Crystal & Method & Nearest Mo neighbor distance at the minimum-energy binding site [Å] & Perpendicular height over the clean surface's highest atom, in the most favorable site [Å] & Bader partial charge at the energetically preferred site [e] & Absolute Hirshfeld spin moment of the adatom at its most stable site [μB] \\
\hline
isolated Mn(ads) on biaxially strained Mo(110) (ε = −3%, compressive) & r2SCAN+rVV10 & 2.62 & 2.11 & 0.27 & 4.39 \\